MgMn2P2 (magnesium manganese phosphide) (space group P-3m1, No. 164) | DFT-LDA | formation energy: -0.38 eV atom⁻¹
O5 Pr2 S2 Ti2 (space group I4/mmm, No. 139) | DFT (PBEsol) | lowest q = 0 optical phonon frequency ν_opt (minus sign if imaginary): 59.70 cm-1
ScBiSb2Se2Te4 (space group Pm) | rVV10 | bulk modulus B: 32 GPa
D022 TaNi3 (space group I4/mmm, No. 139), (001)-plane biaxial strain: -3.6% | BEEF-vdW | lowest q = 0 optical phonon frequency ν_opt (minus sign if imaginary): 144.9 cm-1